First-principles data

SrCa₄CdSe₆ (C2/m) | DFT-PBEsol | frequency of the lowest Γ-point optical mode (negative values denote imaginary frequencies) 55.93 1/cm | average high-frequency dielectric constant 6.380 | isotropically averaged refractive index n(λ → ∞) 2.526